DFT results

| Crystal | Space group | Case | Functional | Remark | Result |
|---|---|---|---|---|---|
| Mn2IrB2 | Cmmm | - | r2SCAN+rVV10 | - | computed band-gap energy 0.00 eV |
| Si5C | I-4m2 | +1.5% biaxial strain in the (001) plane | r²SCAN | - | electronic DOS in a window of about ±0.2 eV centered on the Fermi energy 0.027 states/eV per atom; energy relative to the unstrained structure 4.964 meV per atom; avg. in-plane stress (+ = tension) 3.182 GPa |
| Rb2NaLiBr4 | P4mm | - | BEEF-vdW | - | conduction-band effective mass 0.41 m0 |
| ordered Mg0.6Zn0.4Se | I-4m2 | - | SevenNet-l3i5 (machine-learned potential) | - | volume per atom 25.7 Å3/atom |
| CaInO2I | C2/m | - | GGA-PBEsol | - | formation energy per atom -1.99 eV/atom |
| SrPb4Se5 | Immm | - | OFR2 | doubtful | conduction-band effective mass 0.34 m0 |
| AgInTe2O8 | C2/m | under biaxial strain of +3% in the (001) plane, other dimensions fixed | r²SCAN | - | energy relative to the unstrained structure 10.04 meV per atom; avg. in-plane stress (+ = tension) 3.210 GPa |
| Sc3As2S | Immm | -1% biaxial strain in the (100) plane | HSE | - | computed band-gap energy 0.00 eV |